Computed values

Task: estimate the HSE06 result for a Moᵢ center in baddeleyite-type hafnia (charge -3, spin 1/2, about C1 symmetry, nucleus: Hf with 7 O at 2.04 to 2.25 Å, 4.4 Å from the atom with the most spin) (remark: hardly checked against measurements for such a metal; this charge is never the stable one; the orbital term is left out, and may be large; the isotropic part lacks core polarization).
Answer: smallest-magnitude principal value of the ¹⁷⁷Hf hyperfine tensor 11.0 MHz, principal component of A(¹⁷⁷Hf) with the second-largest magnitude 11.3 MHz and principal component of A(¹⁷⁷Hf) with the largest absolute value 13.1 MHz

Task: estimate the RPBE//r²SCAN+rVV10 result for the reaction MoOCl4 → MoOCl3* + Cl* on bare Ir(111) (1.02 nm² cell) (remark: r2SCAN+rVV10 missed its lab check on barriers; other bonds change too).
Answer: apparent activation energy relative to the separated reactants -0.55 eV